DFT results

Crystal & Symmetry & System & Theory & Distance from the Ar atom to its nearest neighbour, Zn (charge +2) [Å] & Distance from the Ar atom to its nearest neighbour, Zn (charge 0) [Å] \\
\hline
Zn$_{4}$SeS$_{3}$ & P-43m & $\mathrm{Ar_{i}}$, ordered alloy & DD-RSH-CAM & 2.65 & 2.43 \\